DFT results

compound  system  functional  remark  result
single O atom inserted into amorphous Cu50Zr50  one supercell, lowest-energy site, neighbors Zr 2.19, Zr 2.23, Zr 2.27, Zr 2.30, Zr 2.41, Zr 2.46 Å, no zero-point energy  DFT-r2SCAN  not checked against measurements; a learned potential made the glass  solution energy per atom at the energetically most favourable site, relative to spin-triplet O2(g) -5.85 eV
single Ar atom inserted into amorphous WN  in one cell, at the most stable site, with nearby atoms N 2.53, N 2.57, W 2.65, N 2.73, N 2.75, W 2.82, N 2.90, W 3.25 Å away, without zero-point energy  PBEsol on rescaled r²SCAN geometries  not checked against measurements; a learned potential made the glass  ΔE_sol,min per atom (Ar gas reference) 3.31 eV